First-principles data

Q: What does r2SCAN+rVV10 shifted to the HSE06 gap give for Na2SrHgBr6 in R3?
A: The refractive index at 589 nm (across c) is 1.92 and the refractive index at 589 nm (along c) is 1.91.

Task: estimate the r2SCAN+rVV10 shifted to the HSE06 gap result for K2Se2 in P-62m.
Answer: refractive index at 589 nm (across c) 1.82 and refractive index at 589 nm (along c) 2.31

Task: estimate the r2SCAN+rVV10 shifted to the HSE06 gap result for Cs2HgO2 in I4/mmm.
Answer: refractive index at 589 nm (across c) 1.77 and refractive index at 589 nm (along c) 2.12

Task: estimate the r2SCAN+rVV10 shifted to the HSE06 gap result for BaAg2SiSe2S2 in C2.
Answer: refractive index at 589 nm (perpendicular to the bc plane) 2.52, refractive index at 589 nm (along b) 2.68 and refractive index at 589 nm (along c) 2.71

Q: What does r2SCAN+rVV10 shifted to the HSE06 gap give for Sr2SeS in R-3m?
A: The refractive index at 589 nm (across c) is 2.21 and the refractive index at 589 nm (along c) is 2.22.

Task: estimate the r2SCAN+rVV10 shifted to the HSE06 gap result for RaIn2Po4 in I422.
Answer: refractive index at 589 nm (across c) 4.20 and refractive index at 589 nm (along c) 4.90

Q: What does r2SCAN shifted to the HSE06 gap give for MgV2Ir3Sb3 in Cc?
A: The refractive index at 589 nm (at 41° from c) is 5.41, the refractive index at 589 nm (along b) is 5.71 and the refractive index at 589 nm (at 21° from a) is 5.66.

Q: What does r2SCAN+rVV10 shifted to the HSE06 gap give for Ag3NbCl8 in C222?
A: The refractive index at 589 nm (along a) is 2.36, the refractive index at 589 nm (along b) is 2.45 and the refractive index at 589 nm (along c) is 3.35.